Calculated properties

formula & space group & case & functional & remark & surface energy [J/m²] \\
\hline
(11$\bar{1}$)-oriented MgAlH$_{5}$ surface & P2$_{1}$/c, No. 14 & - & DFT-r2SCAN & - & 0.46 \\
(10$\bar{1}$7)-oriented GeTe surface & R3m, No. 160 & - & r²SCAN+rVV10 & may be polar & 0.33 \\
ScMo2Re2C4 & P-3m1 & (01-11) surface & DFT-r2SCAN & - & 2.71 \\
(11$\bar{2}$1)-oriented Bi$_{2}$Mg$_{8}$Te$_{5}$ surface & P3m1, No. 156 & - & r²SCAN+rVV10 & - & 0.49 \\
(11$\bar{1}$)-oriented Al$_{2}$Ge$_{2}$O$_{7}$ surface & C2/c, No. 15 & - & DFT-r2SCAN & - & 1.18 \\
(012)-oriented Li$_{3}$Ni$_{2}$RuO$_{6}$ surface & Fddd, No. 70 & - & r²SCAN+U & may be polar & 1.35 \\
BaMgP2 & Pnma & (011) surface & r²SCAN+rVV10 & - & 0.72 \\
(311)-oriented Ti$_{12}$Mn$_{12}$N$_{5}$ surface & F$\bar{4}$3m, No. 216 & - & DFT-PBEsol & - & 2.82 \\
(010)-oriented arsenopyrite-type RuSbS surface & - & - & r²SCAN+rVV10 & - & 1.37 \\
(110)-oriented Y$_{3}$ThFe$_{6}$Rh$_{2}$Ge$_{8}$ surface & Cm, No. 8 & - & DFT-r2SCAN & - & 1.43 \\
VH2 & I4/mmm & (101) surface & DFT-r2SCAN & - & 1.00 \\
(11$\bar{2}$0)-oriented ordered HfTe$_{0.5}$Se$_{0.5}$ surface & P$\bar{6}$m2, No. 187 & - & DFT-r2SCAN & - & 1.27 \\
(211)-oriented chalcopyrite CdGeAs$_{2}$ surface & - & - & r²SCAN+rVV10 & - & 0.78 \\
(11$\bar{2}$0)-oriented RbKBa$_{5}$MgFe$_{4}$W$_{2}$O$_{19}$ surface & P3m1, No. 156 & - & DFT-r2SCAN & - & 0.94 \\
(001)-oriented AgCuTh$_{2}$N$_{2}$Te$_{2}$ surface & P$\bar{4}$m2, No. 115 & - & DFT-r2SCAN & - & 0.65 \\
LaCuO3 & R-3c & (11-20) surface & r²SCAN+U & - & 1.24 \\